wurtzite aluminum nitride (space group P6_3mc), Be–C complex (Be_Al–C_N), net charge +1, electron spin 1/2, roughly Cs local symmetry by DD-PBE0 on HSE06 geometries (remark: this charge is never the stable one) => total spin population on the Al atoms 0.18 electrons, total spin population on the Be atoms 0.00 electrons, total spin population on the C atoms 0.56 electrons, total spin population on the N atoms 0.26 electrons
reaction cod* → cyclo[CCH2CH2CHCHCH2CH2CH]* + H* on Al/Cu-terminated θ-CuAl2(101), cod: 1,5-cyclooctadiene by r2SCAN+rVV10//rev-vdW-DF2 (remark: not checked against measurements) => ΔE_rxn (species adsorbed separately) -0.38 eV
alpha-alumina, vanadium-for-Al substitution, 1×10^20 uncharged defects per cm³, each with 2 unpaired electrons, mean over directions by HSE06 (partly with r2SCAN force constants) + T-matrix and Boltzmann transport (remark: the same calculation in r2SCAN missed its lab check; leaves out scattering by the defect's spin or reorientation) => lattice thermal conductivity κL at 300 K in the mass-only approximation for defect scattering 35.2 W/(m K), κL (300 K, defect IFC perturbation only) 36.1 W/(m K)
hydroxylated α-quartz SiO2(10-10) with 7.6 vicinal silanols nm⁻², etch step (*O)3SiF + Cl2(g) → (*O)2SiClF + *OCl (Cl2 breaking the Si-O back bond), cell area 1.31 nm² by r2SCAN+rVV10 (remark: the reference surface relaxed to a lower form; charges from the smooth valence density) => AIM atomic charge of the reacting Si at the TS geometry 3.21 e, AIM atomic charge of the reacting O at the TS geometry -1.23 e
C-type yttrium oxide, Y vacancy (V_Y), on Y bonded to 6 O at 2.28 Å on average, magnetization 2 μB per cell at charge +1 and 1 μB per cell at charge 0 by r2SCAN meta-GGA (remark: such energies were too low in their lab check) => Eem^vert (e⁻ capture, initial q = +1) 3.79 eV
Pt2Al3 (space group P-3m1), free-standing 0.75 nm diameter [10-10] nanowire, 20 atoms per repeat, as Al12Pt8 by RPBE on rescaled r2SCAN geometries (remark: this method missed its lab check on elements' work functions; partly reconstructed from the ideal cut; a lower structure may have been missed; counted from a Fermi level inside its gap) => workfunction ϕ 4.27 eV
splitting of the Si(OH)3-OB(OH)2 cluster (borosilicate glass model) at its Si-O linkage by H3PO4 with H3O⁺ participation in aqueous medium, 3 extra explicit H2O, [preassociated etchant] = 1 M, associative mechanism by PBE0-D3(BJ)/SMD//B3LYP-D4 (remark: this method missed its lab check) => Gibbs free energy change from the separated reactants to the product complex at 25 °C 15.8 kJ mol⁻¹
F-for-O substitution in amorphous In-Zn oxide with 5 In to every 1 Zn, where the host O had one 1.90 Å bond to Zn and two bonds to In of 2.09 and 2.22 Å by HSE06 hybrid DFT (remark: a learned potential made the glass; not checked against measurements; one site in one model) => Fermi level, counted upwards from the conduction band minimum, at which the ion takes two electrons and parts into a neutral O vacancy and a distant ion (charge +1) 1.82 eV
4H-silicon carbide (space group P6_3mc), F–Ga complex (F_C–Ga_Si), 4H polytype, charge +1, spin 1/2, on the hexagonal site of Si and the quasi-cubic site of C, about C1 symmetry, nucleus: Ga with 3 C at 1.94 to 1.95 Å, part of the defect, 3.44 Å from the atom with the most spin by DD-PBE0 on HSE06 geometries (remark: this charge is never the stable one; the isotropic part lacks core polarization) => gallium-69 contact hyperfine constant 42.5 MHz, axial hyperfine coupling constant b of ⁶⁹Ga (with A∥ = a + 2b) 19.2 MHz
Ti-doped tetragonal Hf0.25Zr0.75O2 (P42/nmc) with 3.12% of the cation sites substituted, zero pressure, one Zr24Hf7TiO64 SQS by r2SCAN meta-GGA (remark: not checked against measurements) => mean electronic dielectric constant 5.03
Ta-site La in amorphous Ru37Ta37N26, averaged over sites by r2SCAN meta-GGA (remark: a learned potential made the glass) => QB(La) 1.51 e, volume of the Bader basin of La 19.1 Å3, magnetic moment of La 0 μB, distance from La to its nearest neighbor 2.39 Å
Ir(111) + 0.25 ML O (fcc hollow, 2×2 supercell), reaction RuCp2 → Ru(C5H5)* + C5H5* (dissociative adsorption), 1.02 nm² supercell by RPBE//r2SCAN+rVV10 (remark: r2SCAN+rVV10 missed its lab check on barriers; a lower path may exist; the saddle covers only part of the step) => E_rev‡, largest minimum-to-saddle rise 0.25 eV